DFT results

Crystal & System & Method & Result \\
\hline
CH$_2$CCHCCH(ads) → CHCCHCCH(ads) + H(ads) on the Mo(321) surface & - & rev-vdW-DF2 & C-H distance in the transition state (breaking bond) 1.50 Å; magnitude of the transition state's imaginary frequency (rigid slab) 1032 cm-1; net Bader charge on the adsorbate in the transition state -2.21 e; zero-point correction to the forward barrier -0.14 eV \\
β-Si$_3$N$_4$(0001) with NH$_2$ and NH coverages of 6.0 and 6.0 nm⁻² & recoil ejection of H from the surface, kick along the outward normal to the H atom, which has 1 H-N bond to the surface and is outermost, 1.50 nm² cell at 0 K, one trajectory after a recoil of 5.363 eV & r2SCAN molecular dynamics & greatest force pulling the H back 5.42 eV/Å; rise of the H at the greatest force 0.44 Å; angle of its flight from the normal (as the H comes clear) 33 degrees; kinetic energy of its lateral motion (as the H comes clear) 0.10 eV; kinetic energy of the slab (as the H comes clear) 0.16 eV; largest displacement in the slab (as the H comes clear) 0.61 Å \\